First-principles data

| crystal | case | theory | remark | result |
|---|---|---|---|---|
| unsupported 8-cation-layer ZrO2 (-101) slab cleaved from the monoclinic P21/c phase | 3 HF adsorbed on each surface per 35 Å² cell | r²SCAN+rVV10 | not checked against measurements | effective coordination number in cation layer 1 (counted from the surface, mean of both faces) 6.4; effective coordination number in cation layer 2 (counted from the surface, mean of both faces) 6.5; effective coordination number in cation layer 3 (counted from the surface, mean of both faces) 6.6; effective coordination number in cation layer 4 (counted from the surface, mean of both faces) 6.7 |
| a free-standing (011) film of 8 cation layers cut from polar orthorhombic (Pca21) HfO2 | polar axis c, with 1 × (OH⁻ added on the positive face and H⁺ added on the negative face) per 37 Å² cell | r²SCAN+rVV10 | not checked against measurements | effective coordination number in cation layer 1 (counted from the polarization's positive face) 5.6; effective coordination number in cation layer 2 (counted from the polarization's positive face) 6.5; effective coordination number in cation layer 3 (counted from the polarization's positive face) 6.8; effective coordination number in cation layer 4 (counted from the polarization's positive face) 6.7; effective coordination number in cation layer 5 (counted from the polarization's positive face) 6.8; effective coordination number in cation layer 6 (counted from the polarization's positive face) 6.7 |
| Pca2_1 Hf0.5Zr0.5O2 (001) slab in vacuum (12 cation layers) | P ∥ c, alternating Hf/Zr planes, 1 × (OH⁻ on the P+ face, H⁺ on the P− face) adsorbed per 26 Å² | r²SCAN+rVV10 | not checked against measurements | effective coordination number in cation layer 1 (counted from the polarization's positive face) 5.5; effective coordination number in cation layer 2 (counted from the polarization's positive face) 6.8; effective coordination number in cation layer 3 (counted from the polarization's positive face) 6.8; effective coordination number in cation layer 4 (counted from the polarization's positive face) 6.8; effective coordination number in cation layer 5 (counted from the polarization's positive face) 6.8; effective coordination number in cation layer 6 (counted from the polarization's positive face) 6.8 |